Computed values

Within r2SCAN, Ca3 O6 Ru1 (P2_1/c) is found to have a formation energy of -2.4 eV/atom.